DFT results

Formula, System, Method, Shortest bond from adsorbate C to surface Rh [Å], C-C bond length within the adsorbate [Å], C-H bond length within the adsorbate [Å]
CHC on the (111) surface of rhodium precovered with 4.0 CO species per nm², slab area 1.01 × 10⁻¹⁴ cm² per cell, rev-vdW-DF2, 1.93, 1.38, 1.09